Computed values

r2SCAN+rVV10 predicts that monoclinic Sr6PtN [#12] has a DOS at the Fermi level of 0.63 per eV per atom.
r2SCAN meta-GGA gives orthorhombic Ce3Os [#62] a DOS at the Fermi level of 1.74 per eV per atom.
r2SCAN meta-GGA gives orthorhombic ZrGeSi [#63] a DOS at the Fermi level of 0.20 per eV per atom.
r2SCAN+rVV10 predicts that SrCa2InO [P4/mmm] has a DOS at the Fermi level of 0.50 per eV per atom.
r2SCAN meta-GGA gives orthorhombic Pd2IrTe2 [#72] a DOS at the Fermi level of 0.29 per eV per atom.
r2SCAN+U+rVV10 gives trigonal CsCaMn2Br8 [#147] a DOS at the Fermi level of 0.78 per eV per atom.
r2SCAN meta-GGA gives tetragonal V4Mo3Sn [#123] a DOS at the Fermi level of 0.52 per eV per atom.
r2SCAN meta-GGA gives tetragonal Ba3ZrRuO7 [#107] a DOS at the Fermi level of 0.14 per eV per atom.
r2SCAN meta-GGA gives tetragonal MgHf2Pd2 [#127] a DOS at the Fermi level of 0.60 per eV per atom.
r2SCAN meta-GGA predicts that Zr4Ir3 [R-3m] has a DOS at the Fermi level of 0.54 per eV per atom.
r2SCAN meta-GGA predicts that tetragonal La2Ni4GaP3 [#115] has a DOS at the Fermi level of 0.49 per eV per atom.
r2SCAN meta-GGA predicts that TaRh6Pt2 [C2/m] has a DOS at the Fermi level of 1.02 per eV per atom.